We ran HSE06 on r2SCAN geometries on an O atom (bonded to 3 In; to 4 In without the defect; 2.33 Å from the defect) at an O vacancy (charge 0; the missing O was bonded to 2 In and 1 Zn; nearest metals In at 1.8 Å, Zn at 2.1 Å, In at 2.5 Å, Ga at 3.1 Å and Ga at 3.6 Å) in low-density amorphous InGaZnO$_{4}$ (5.24 g/cm³) (remark: such values missed their lab check; a learned potential made the glass) and found that its oxygen-17 quadrupolar coupling C_Q is 4.99 MHz.